Q: What does harmonic phonons (r2SCAN, with PBEsol+U's Born charges) give for Gd2Cr3O12 in C2/c?
A: The lowest optical phonon at Γ (negative if imaginary) by r2SCAN is 57 cm⁻¹, the highest phonon at Γ without the LO shift by r2SCAN is 993 cm⁻¹, the lowest phonon among the waves that double the cell (negative if imaginary) by r2SCAN is 38 cm⁻¹, the most imaginary phonon (negative, or 0 if there is none) by r2SCAN is 0 cm⁻¹, the top of the phonon spectrum by r2SCAN is 1009 cm⁻¹ and the mean phonon frequency by r2SCAN is 404 cm⁻¹.

Q: What does r2SCAN, harmonic give for Ni2W4O11Te2 in I4/mmm?
A: The lowest optical phonon at Γ (negative if imaginary) by r2SCAN is 32 cm⁻¹, the highest phonon at Γ without the LO shift by r2SCAN is 909 cm⁻¹, the lowest phonon among the waves that double the cell (negative if imaginary) by r2SCAN is -64 cm⁻¹, the most imaginary phonon (negative, or 0 if there is none) by r2SCAN is -64 cm⁻¹ and the top of the phonon spectrum by r2SCAN is 1046 cm⁻¹.

Task: estimate the r2SCAN, harmonic result for Cu2Se in P43212.
Answer: lowest optical phonon at Γ (negative if imaginary) by r2SCAN 44 cm⁻¹, highest phonon at Γ without the LO shift by r2SCAN 240 cm⁻¹, lowest phonon among the waves that double the cell (negative if imaginary) by r2SCAN 35 cm⁻¹, most imaginary phonon (negative, or 0 if there is none) by r2SCAN 0 cm⁻¹, top of the phonon spectrum by r2SCAN 242 cm⁻¹ and mean phonon frequency by r2SCAN 134 cm⁻¹

Q: What does r2SCAN+rVV10, harmonic give for Cu$_{2}$HgTeI$_{2}$ in #36?
A: The lowest optical phonon at Γ (negative if imaginary) by r2SCAN is 20 cm⁻¹, the highest phonon at Γ without the LO shift by r2SCAN is 197 cm⁻¹, the lowest phonon among the waves that double the cell (negative if imaginary) by r2SCAN is 18 cm⁻¹, the most imaginary phonon (negative, or 0 if there is none) by r2SCAN is 0 cm⁻¹, the top of the phonon spectrum by r2SCAN is 197 cm⁻¹ and the mean phonon frequency by r2SCAN is 97 cm⁻¹.